ScInSi2O7 (Imma), -2% biaxial strain in the (001) plane | PBEsol | effective mass of electrons: 0.47 m_0